{"compound": "ordered OsRuGe0.5Sn1.5", "space_group": "P1", "method": "PBEsol", "Os–neighbour distance averaged over the 13 closest atoms [Å]": 2.911}